Crystal	Symmetry	Case	Functional	Remark	Result
CdGeBi2	I-42d	-	SevenNet-l3i5 (machine-learned potential)	-	V/N 36.9 Å³/atom
K4SiCN4	C2/m	-	DFT-PBEsol	doubtful: the cell and its end members may not have kept one structure	K2CN2–K2SiN2 mixing energy (C2/m endmembers as reference) 25.40 meV atom⁻¹
Ru2AlGe	P4/mmm	-	DFT-r2SCAN	doubtful: the cell and its end members may not have kept one structure	RuAl–RuGe mixing energy (Pm-3m endmembers as reference) -50.43 meV atom⁻¹
Mo-Cu compound MoCu2	Cmcm	on the lattice of TiCu2	PBEsol+DMFT	-	maximum dynamically screened moment of a d shell in the paramagnetic state 0.250 μ_B; max. d-shell μ_inst 1.810 μ_B; quasiparticle mass renormalisation 1.155
cesium sodium lithium arsenide (CsNaLiAs)	R3m	-	DFT-PBEsol	-	heat of formation -0.44 eV per atom
Ir-Ni-Sn compound IrNiSn4	P4/mmm	-	DFT-PBEsol	without LO-TO splitting	highest-frequency Γ mode without LO–TO splitting 187 cm⁻¹
ordered In0.6Ga0.4P0.4Sb0.6	C2	-	DFT-PBEsol	-	V/N 28.2 Å³/atom
Zr-V-Ga compound Zr2VGa3	R-3m	-	AM05	doubtful: it includes the strain energy of another functional's geometry	heat of formation -0.51 eV per atom
ZrGe2C3	Imm2	-	PET-OMat-S (machine-learned potential)	-	heat of formation 0.33 eV per atom
TaIrCu2	I4/mmm	-	DFT-r2SCAN	-	ρ(300 K) 30.5 μΩ-cm
ordered Sc0.25In0.5Al0.25N	P2/m	-	MACE-MPA-0 (machine-learned potential)	-	VRH shear modulus G 106.4 GPa; Hill Young's modulus EH 269.2 GPa; Poisson's ratio (Hill) 0.265; longitudinal wave speed cL in a polycrystal 7.189 km/s; transverse wave speed cT in a polycrystalline solid 4.066 km/s; θD^el 595.9 K
zincblende magnesium telluride	-	-1% biaxial strain in the (111) plane	DFT-PBEsol	-	strain energy 1.298 meV atom⁻¹; average in-plane normal stress (+ tensile, − compressive) -0.625 GPa
iron gallium germanide (Fe3GaGe2)	Cmmm	-	DFT-HSE06	doubtful	V/N 15.6 Å³/atom
ordered KCl0.2I0.8	Immm	-	DFT-HSE06	-	calculated min. direct gap 4.896 eV
ordered Hf0.5Ti0.5S2	P2/m	-	HSE06+D3	-	mean interatomic distance between titanium and its 6 nearest neighbouring atoms 2.431 Å
ordered CdBeS1.5Se0.5	Amm2	at 10 GPa	DFT-r2SCAN	-	static k value 8.4